First-principles data

substitution of C₂H₃O₂⁻ for H₂O in aqueous [Fe(H₂O)₆]³⁺ to form [Fe(C₂H₃O₂)(H₂O)₅]²⁺, ligand, in any protonation state: acetate | ωB97M-V/SMD//B3LYP-D4 with 12 explicit outer waters (remark: this method missed its lab check; the method's mean absolute error on like measurements is 1.8 log units) | log10 of the complex formation constant at 25 °C 3.1 | standard reaction Gibbs energy at 25 °C -17.8 kJ/mol
the aqueous equilibrium [Sr(H2O)9]²⁺ + C5H7O2⁻ ⇌ [Sr(C5H7O2)(H2O)6]⁺ + 3 H2O, ligand, in any protonation state: acetylacetonate | PBE0-D3(BJ)/SMD//B3LYP-D4 with 12 explicit outer waters (remark: the same calculation in ωB97M-V/SMD missed its lab check; the method's mean absolute error on like measurements is 2.2 log units) | log10 of the complex formation constant at 25 °C 6.6
[Co(H₂O)₆]^2+ + C₂H₃N₃ <=> [Co(C₂H₃N₃)(H₂O)₅]^2+ + H₂O (aqueous), ligand, in any protonation state: 1,2,4-triazole | r²SCAN-D4/SMD//B3LYP-D4 with 12 explicit outer waters (remark: the same calculation in ωB97M-V/SMD missed its lab check; the method's mean absolute error on like measurements is 1.9 log units) | log10 of the complex formation constant at 25 °C 2.6
aqueous complexation of [Fe(H₂O)₆]³⁺ with the dianion H₂P₂O₇²⁻ yielding [Fe(H₂P₂O₇)(H₂O)₄]⁺ plus 2 H₂O, ligand, in any protonation state: pyrophosphate | ωB97M-V/SMD//B3LYP-D4 with no outer waters (remark: this method missed its lab check; the method's mean absolute error on like measurements is 8.1 log units) | log10 of the complex formation constant at 25 °C 23.6 | standard reaction Gibbs energy at 25 °C -134.6 kJ/mol
substitution of C₅H₇O₂⁻ for H₂O in aqueous [Au(H₂O)₄]³⁺ to form [Au(C₅H₇O₂)(H₂O)₃]²⁺, ligand, in any protonation state: acetylacetonate | r²SCAN-D4/SMD//B3LYP-D4 with 12 explicit outer waters (remark: the same calculation in ωB97M-V/SMD missed its lab check; the method's mean absolute error on like measurements is 1.9 log units) | log10 of the complex formation constant at 25 °C 19.7
[Y(H₂O)₈]³⁺(aq) + HO₂⁻(aq) ⇌ [Y(HO₂)(H₂O)₆]²⁺(aq) + 2 H₂O, ligand, in any protonation state: peroxide | ωB97M-V/SMD//B3LYP-D4 with 12 explicit outer waters plus a DLPNO-CCSD(T) correction found without them (remark: the same calculation in ωB97M-V/SMD missed its lab check; the method's mean absolute error on like measurements is 2.3 log units) | log10 of the complex formation constant at 25 °C 7.0
the aqueous equilibrium [In(H2O)6]³⁺ + C2H3O2⁻ ⇌ [In(C2H3O2)(H2O)5]²⁺ + H2O, ligand, in any protonation state: acetate | r²SCAN-D4/SMD//B3LYP-D4 with no outer waters (remark: the same calculation in ωB97M-V/SMD missed its lab check; the method's mean absolute error on like measurements is 8.8 log units) | log10 of the complex formation constant at 25 °C 13.8
the aqueous equilibrium [ZrF3(H2O)5]⁺ + F⁻ ⇌ [ZrF4(H2O)4] + H2O | DLPNO-CCSD(T)/CBS//B3LYP-D4 plus ωB97M-V/SMD solvation with no outer waters (remark: the same calculation in ωB97M-V/SMD missed its lab check; the method's mean absolute error on like measurements is 9.5 log units) | log10 of the complex formation constant at 25 °C 23.7
aqueous equilibrium [Ce(H2O)9]⁴⁺ + C2O4²⁻ ⇌ [Ce(C2O4)(H2O)6]²⁺ + 3 H2O, ligand, in any protonation state: oxalate | PBE0-D3(BJ)/SMD//B3LYP-D4 with no outer waters (remark: the same calculation in ωB97M-V/SMD missed its lab check; the method's mean absolute error on like measurements is 8.8 log units) | log10 of the complex formation constant at 25 °C 29.1
aqueous complexation of [Cu(H₂O)₄]⁺ by C₂O₄²⁻ yielding [Cu(C₂O₄)(H₂O)]⁻ + 3 H₂O, ligand, in any protonation state: oxalate | ωB97M-V/SMD//B3LYP-D4 with 12 explicit outer waters (remark: this method missed its lab check; the method's mean absolute error on like measurements is 1.8 log units) | log10 of the complex formation constant at 25 °C 2.7 | standard reaction Gibbs energy at 25 °C -15.6 kJ/mol
binding of the HO₂⁻ anion to [Sc(HO₂)(H₂O)₅]²⁺ yielding [Sc(HO₂)₂(H₂O)₄]⁺ + H₂O in water, ligand, in any protonation state: peroxide | PBE0-D3(BJ)/SMD//B3LYP-D4 with no outer waters (remark: the same calculation in ωB97M-V/SMD missed its lab check; the method's mean absolute error on like measurements is 8.8 log units) | log10 of the complex formation constant at 25 °C 14.9
complexation equilibrium [Pb(H₂O)₆]²⁺ + C₅H₇O₂⁻ ⇌ [Pb(C₅H₇O₂)(H₂O)₃]⁺ + 3 H₂O in water, ligand, in any protonation state: acetylacetonate | DLPNO-CCSD(T)/CBS//B3LYP-D4 plus ωB97M-V/SMD solvation with no outer waters (remark: the same calculation in ωB97M-V/SMD missed its lab check; the method's mean absolute error on like measurements is 9.5 log units) | log10 of the complex formation constant at 25 °C 15.2